Task: estimate the DFT-r2SCAN result for a neutral Zn-site vacancy in K₄ZnP₂ [R3̄m, No. 166] (supercell size: 28 atoms).
Answer: net spin moment of the cell 0.001 μB and largest spin moment on one atom 0.000 μB

Q: What does DFT-r2SCAN give for Pb$_2$Si$_3$Ge$_5$ [Imm2, #44]?
A: The formation energy is 0.2 eV/atom.

Task: estimate the DFT-PBE result for TaAsP [C2/m].
Answer: volume 17 Å³/atom

Q: What does rVV10 give for Ge$_4$STe$_2$Se [Pm, #6] (remark: doubtful: the cell and its end members may not have kept one structure)?
A: The energy of mixing from Ge4SSe3 and Ge4STe3 in the Pm structure is 25.39 meV/atom.

Task: estimate the vdW-DF-cx result for β-silicon nitride(0001) surface (5.8 Å thick layer).
Answer: electron affinity 3.9 eV
Experimentally, Si3N4 (amorphous) has an electron affinity of 2.1 eV.

Q: What does PET-OMAD-S (machine-learned potential) give for Sn$_6$CuAu$_5$ [P$\bar{3}$m1, #164]?
A: The bulk modulus is 85 GPa.

Task: estimate the MACE-MPA-0 (machine-learned potential) result for WGeSi [Cmcm].
Answer: formation energy -0.1 eV/atom

Task: estimate the Stillinger-Weber (force field) result for Cd₁₀Hg₂SeSTe₁₀ [#1].
Answer: volume 33 Å³/atom

Q: What does DFT-PBE give for SnGe$_2$(11$\bar{2}$0) surface [P3m1, #156] (H-capped slab of thickness 8.5 Å)?
A: The theoretical smallest direct gap is 0.876 eV.

Task: estimate the DFT (LDA) result for Si$_4$C$_2$SnGe [I$\bar{4}$, #82].
Answer: bulk modulus 128 GPa

Task: estimate the DFT-PBE result for TaMnO$_4$ [C2/m, #12].
Answer: volume 13 Å³/atom

Task: estimate the DFT-r2SCAN result for zircon-type lutetium arsenate.
Answer: mean electron effective mass 0.43 m_e